Computed values

carbon diselenide [R3̄m, rhombohedral]; SevenNet-0+D3(BJ) (machine-learned potential); average volume per atom 31 A^3/atom
Bi5 S5 Si1 [C2/m, monoclinic]; LDA; average volume per atom 26 A^3/atom
Cd7HgS6Se2 [P3m1]; PBEsol; average volume per atom 26 A^3/atom
Co1 Ge1 Rh1 Sc1 [F4̄3m, cubic], external pressure of 15 GPa; CHGNet 0.3.0 (machine-learned potential); average volume per atom 13 A^3/atom